DFT results

| Crystal | Symmetry | System | Theory | Remark | Result |
|---|---|---|---|---|---|
| LaC8(10-11) surface | P6/mmm | 6.3 Å thick film | HISS+SOC | doubtful: it includes the strain energy of another functional's geometry | surface energy σ 1.49 J m⁻² |
| PdAgSn4 | P4/mmm | Pb_Sn, 1/16 substitution | HSE06 | - | substitution energy E_sub 0.13 eV |
| RbLiCrO4 | P63 | F_O (5-fold site), 1/24 substitution | r2SCAN | - | lattice parameter a 5.381 Å; lattice parameter c 9.170 Å; mean distance between the dopant and the closest atom 1.822 Å; volumetric strain based on volume per atom 0.419 % |
| La3PSe2(001) surface | Immm | 12.8 Å thick film | r2SCAN | - | surface energy σ 0.80 J m⁻² |
| Au5Al | P-62m | Al_Au× (next to 2 Al and 10 Au), Au-rich limit, 36-atom supercell | r2SCAN | doubtful: it includes the strain energy of another functional's geometry | energy of formation -0.23 eV |
| Fe9PtPdNi | Pm | neutral Fe vacancy (next to 8 Fe, 2 Ni and 2 Pt), 24-atom cell, from the pure elements | vdW-DF2 | doubtful: it includes the strain energy of another functional's geometry | energy of formation 0.38 eV |
| Li2UBr6 | C2/m | - | N12 | - | maximum spin magnetic moment on a single atom 2.133 Bohr magnetons |
| Ti3Ge(100) surface | Cmcm | 9.0 Å thick film | r2SCAN | - | DOS within ~0.2 eV of E_F 1.097 states/eV per atom |